First-principles data

MACE-MPA-0 (machine-learned potential) run on CGe₂Si₅ (P3m1, #156) finished: lowest optical-branch frequency at the BZ center (negative for an imaginary mode) = 73.43 cm^-1
LDA run on InGa₃P₂As₂ (P3m1, #156), pressure: 1 GPa finished: lowest optical-branch frequency at the BZ center (negative for an imaginary mode) = 45.39 cm^-1
PET-OMat-S (machine-learned potential) run on Nb₂CrMn (Fm3̄m, #225), uniaxially strained by +2% along [001], zero transverse strain finished: lowest optical-branch frequency at the BZ center (negative for an imaginary mode) = 209.7 cm^-1
HSE06 run on CaLaIr (P3m1) finished: lowest optical-branch frequency at the BZ center (negative for an imaginary mode) = 87.39 cm^-1
PBEsol run on PdPt₂Sb₂ (R3̄m, #166) finished: lowest optical-branch frequency at the BZ center (negative for an imaginary mode) = 75.37 cm^-1
PET-MAD-S 1.6 (machine-learned potential) run on NaLaTe₂ (R3̄m, #166) finished: lowest optical-branch frequency at the BZ center (negative for an imaginary mode) = 87.51 cm^-1
r2SCAN run on Rb2HOBr (P21/m), +1% uniaxial strain along [001], other dimensions held finished: lowest optical-branch frequency at the BZ center (negative for an imaginary mode) = 36.53 cm^-1, average high-frequency dielectric constant = 2.402, polarization-averaged long-wavelength refractive index = 1.550
PET-MAD-S 1.6 (machine-learned potential) run on ScAgCuAl (F4̄3m, #216) finished: lowest optical-branch frequency at the BZ center (negative for an imaginary mode) = 105.5 cm^-1
PET-MAD-S 1.6+D3(BJ) (machine-learned potential) run on Rb2GeF4Br2 (I4/mmm) finished: lowest optical-branch frequency at the BZ center (negative for an imaginary mode) = 16.31 cm^-1
PBEsol run on BaSrAu4Ag2Zn4 (C2/m), at 6 GPa finished: lowest optical-branch frequency at the BZ center (negative for an imaginary mode) = 28.93 cm^-1
HSE12 run on Cu2Sb-type MnGeAl finished: lowest optical-branch frequency at the BZ center (negative for an imaginary mode) = -65.70 cm^-1
PET-OMAD-S (machine-learned potential) run on Ti3Ru5 (P-6m2) finished: lowest optical-branch frequency at the BZ center (negative for an imaginary mode) = -69.26 cm^-1